Calculated properties

Q: What does ωB97M-V/C-PCM//B3LYP-D4 give for hydrolysis of the Si–Sn bond in the SiGeSn cluster model Si(OH)3-SnH3 by H2O in aqueous solution (associative reaction in pure water with 3 more waters included explicitly) (remark: this method missed its lab check)?
A: The ΔG of the reactant complex vs. separated reactants (25 °C) is 11.0 kJ/mol, the ΔG‡(TS1) vs. separated reactants (Si–O formation, 25 °C) is 52.2 kJ/mol, the free energy of intermediate 1 (adduct) at 25 °C with respect to the separated reactants is 50.1 kJ/mol, the Gibbs free energy of TS2 (Si–Sn bond cleavage) relative to the separated reactants at 25 °C is 61.3 kJ/mol, the ΔG of the second intermediate vs. separated reactants (bond broken, new group bound to the center, 25 °C) is 35.5 kJ/mol and the ΔG(isolated reactants → TS3) at 25 °C with the Si-O bond forming in TS3 is 51.5 kJ/mol.

Task: estimate the r2SCAN-D4//ωB97X-D3(BJ) result for gaseous SiN⁺ (triplet, cation of: silicon mononitride) (remark: the singlet is spin-contaminated, so the true gap is probably about twice this).
Answer: singlet–triplet splitting ΔEST (singlet minus triplet, no ZPE) 0.35 eV

Q: What does PBEsol give for the band of the Ge-H stretch of GeH bonded to Ge and two Si (2 modes per cell) at the reacting site after the step H* + H* → H2(g) (with one atom from each of two neighbouring top atoms that aren't dimerised (GeH-H and GeH-H); each site atom also has an outer H) on H:Si(001)-2×1 (2.4 nm² supercell) (remark: not checked against measurements; the product may have lower forms)?
A: The surface-normal component of the infrared intensity per cell is 41 km/mol.

Task: estimate the optB88-vdW//rev-vdW-DF2 result for the reaction Mo(CH2CHCH2)4* + O* → Mo(CH2CHCH2)3(CH2CHCH)* + OH* on Mo(110) (remark: this method puts whole depositions too far uphill).
Answer: reaction energy E_rxn, non-interacting separate adsorbates -2.99 eV

Task: estimate the r2SCAN+rVV10 result for anion-substituted WZ Al0.67Sc0.33N ([As] = 4.17% of anions) (zero stress, one Al32Sc16N46As2 special quasirandom structure (SQS), single-domain).
Answer: clamped-ion piezoelectric coefficient e33 -0.54 C/m2, ionic contribution to the piezoelectric coefficient e33 2.57 C/m2 and clamped-ion elastic constant C33 369 GPa

Q: What does r2SCAN give for cubic indium phosphide (F-43m) (constant hydrostatic P = 4 GPa, tension ∥ [100], other σij relaxed, σ and ε referenced to the state under P alone)?
A: The transverse strain along [010] at 15% tensile strain is -4.8 %, the transverse strain along [010] at 17.5% tensile strain is -5.4 %, the transverse strain along [010] at 20% tensile strain is -6.0 %, the transverse strain along [010] at 22.5% tensile strain is -6.5 % and the transverse strain along [010] at 25% tensile strain is -6.9 %.

Q: What does r2SCAN+rVV10 on r2SCAN geometries give for one impact of a neutral 15 eV Ar atom on fluorinated m-HfO2(-111) slab with F coverage of 18.3 nm⁻² (incident along the normal, aimed at a point 0.1 Å from the highest Hf atom, on a line that passes 0.54 Å from F 1.8 Å above the top and 0.10 Å from Hf at the top, slab at 0 K, at the moment of the greatest force on the projectile) (remark: not checked against measurements; one trajectory, not a mean)?
A: The potential energy U, with U = 0 for the slab at rest and the projectile infinitely far away is 5.37 eV.

Task: estimate the r2SCAN-D4//ωB97X-D3(BJ) result for the gas-phase dissociative ionization e⁻ + CF3CHF → CF3CF⁺ + H + 2 e⁻ (parent molecule: 1,2,2,2-tetrafluoroethyl radical) (remark: not checked against measurements).
Answer: thermochemical onset at 0 K 14.41 eV

Q: What does r2SCAN+rVV10 + transition-state theory with a kT/h prefactor give for a Si dangling bond (backed by two Ge and one Si) near the interface of HfO2/SiO2 on Si0.75Ge0.25(001) strained to Si (0.6 Å into the Si0.75Ge0.25 from interface 4, the lower (001) face of Si0.75Ge0.25 against SiO2, total charge 0, reaction: Si• + HF → Si-F + H) (remark: one path at one site in one model; a route with other bond changes is lower; the released atom ends up bonded, not free; not checked against measurements)?
A: The order of magnitude, log10(k/s⁻¹), of the forward rate with zero-point vibrational energy correction at 125 °C is -3.8, the order of magnitude, log10(k/s⁻¹), of the forward rate with zero-point vibrational energy correction at 400 °C is 3.3, the log10 of the ZPE-corrected reverse rate constant in s⁻¹ at 125 °C is -6.7 and the log10 of the ZPE-corrected reverse rate constant in s⁻¹ at 400 °C is 1.5.

Q: What does HSE06 give for an O vacancy with one extra F atom near the interface between (001)-oriented bixbyite In2O3 and an amorphous Al2O3 overlayer (a-Al2O3 side of interface 1, d = 5.2 Å) (remark: one site in one model; the defect moves or rebonds away from this site; includes a wider rearrangement of the stack; not checked against measurements)?
A: The E_bind of F (isolated-atom reference, positive = stable against loss of the atom), same charge +1 with and without the atom is 7.21 eV and the F removal energy referenced to the free atom at EF = Ev + Eg of bixbyite In2O3 (positive if bound) is 7.21 eV.

Q: What does r2SCAN with a full core hole give for an O atom (of a hydroxyl; neighbours In at 2.14 Å (which has 6 O), In at 2.17 Å (6 O), In at 2.20 Å (5 O); H at 1.044 Å; 1.04 Å from the defect) at interstitial H (charge +1; as a hydroxyl; nearest metals In at 2.5 Å, In at 2.6 Å, In at 2.7 Å, In at 2.7 Å and In at 2.7 Å) in amorphous In2O3 (remark: such values missed their lab check; a learned potential made the glass)?
A: The O K-edge NEXAFS onset shift referenced to the same atom without the defect is 1.42 eV and the O K-edge XAS spectral centroid relative to that of the same atom in the absence of the defect is 1.81 eV.

Task: estimate the r2SCAN-D4/SMD//B3LYP-D4 result for the breaking of the Ga-O bond in a cluster model of Ga2O3, Ga(OH)F(H2O)-OGa(OH)2(H2O), by HF with H3O⁺ participation in the aqueous phase (extra explicit H2O: 3, etchant: 1 mol/L, preassociated, pathway: metal binds incoming ligand first) (remark: this method missed its lab check; includes the metal's uptake of water; the metal may hold too few waters; forms with a further bridge, which can be much lower, were left out).
Answer: ΔG of the reactant complex vs. separated reactants (25 °C) -45.9 kJ/mol, ΔG‡(TS1) vs. separated reactants (Ga–F formation, 25 °C) -29.4 kJ/mol, Gibbs energy with respect to the infinitely separated reactants of the intermediate with the bond intact and a new group other than water coordinated to the metal at 25 °C -74.5 kJ/mol, G(TS2) − G(separated reactants) for Ga–O bond breaking with H transfer at 25 °C -37.2 kJ/mol and Gibbs free energy of the product complex relative to the separated reactants at 25 °C -47.8 kJ/mol

Q: What does r2SCAN molecular dynamics give for the recoil ejection of H from the surface of initially bare W(110), then modified (added H: 28.3 per nm²) (kick along the outward normal to the H atom, which has 1 H-W bond to the surface and is outermost, 0.85 nm² cell at 0 K, one trajectory after a recoil of 2.563 eV)?
A: The maximum restoring force F_max on H is 2.43 eV/Å, the H rise at F_max is 0.53 Å, the zenith angle of the direction of travel as the ejected H clears the surface is 8 degrees, the in-plane Ek of the H recoil as it escapes the surface is 0.00 eV, the kinetic energy of the substrate when H clears the surface is 0.14 eV and the max atomic displacement (slab atoms, at the time of H escape) is 0.39 Å.

Task: estimate the r2SCAN+rVV10 result for one Kr atom in amorphous SiO2 of low density (at one cell's lowest site, centred 3.35 Å from the nearest atom of the undisturbed glass, closest contact Kr to O 3.38 Å) (remark: not checked against measurements; the glass is a bond-switching model).
Answer: binding energy of the dissolved species in the host (free gas as zero, negative if bound) -0.28 eV and ZPE correction to E_sol 0.01 eV

Task: estimate the transition-state theory on CCSD(T)//PBE0-D3(BJ) result for the gas-phase reaction Sn(NMe2)4 + H2O → Sn(NMe2)3(OH) + HNMe2 (remark: not checked against measurements; the reactants first form a complex; the barrier from the reactants' complex may be much higher).
Answer: log10 of the pseudo-first-order rate coefficient (s⁻¹) at 200 °C under 100 Pa of the co-reactant 2.2, log10 of the pseudo-first-order rate coefficient (s⁻¹) at 300 °C under 100 Pa of the co-reactant 2.3 and log10 of the pseudo-first-order rate coefficient (s⁻¹) at 400 °C under 100 Pa of the co-reactant 2.4

Task: estimate the r2SCAN on r2SCAN+rVV10 geometries result for a C atom (in C9H24HfN3; bonded to 2 H, N and C; one of 3 alike) of the adsorbed product of the step Hf(NEtMe)4 → Hf(NEtMe)3* + NEtMe* on bare Ge(100), with buckled dimers (p(2×2)) (coverage 0.78 per nm²) (remark: the product may have lower forms).
Answer: ground-state partial charge on C from Bader analysis 0.33 e, QTAIM charge of C in the presence of the core hole, including the hole's charge -0.77 e, screening electrons gained by the adsorbate with the core hole (Bader count, which overstates charge transfer) 0.26 and CLS_max − CLS_min for C 1s over like atoms (initial state) 0.23 eV